Computed values

When oxygen vacancy (V_O) in a-InGaZnO$_4$ (mean over O sites coordinated by 2 In and 1 Zn) is calculated with r²SCAN (remark: a learned potential made the glass; not checked against measurements), the energy relative to the average O site, charge +2 is 0.01 eV.